Q: What does MACE-MPA-0 (machine-learned potential) give for MgCdSn8Se10 in P3m1?
A: The atomic volume is 33 Å^3/atom.

Task: estimate the PET-OMat-S (machine-learned potential) result for NbHfN<sub>2</sub> in P-6m2, no. 187 (+1.5% biaxial strain in the (0001) plane).
Answer: atomic volume 11 Å^3/atom

Q: What does optB88-vdW give for SnGe7 in Amm2 (+2% uniaxial strain along [100])?
A: The atomic volume is 26 Å^3/atom.

Q: What does PET-OMat-S (machine-learned potential) give for ordered ZnS<sub>0.5</sub>Se<sub>0.5</sub> in P3m1, no. 156?
A: The atomic volume is 22 Å^3/atom.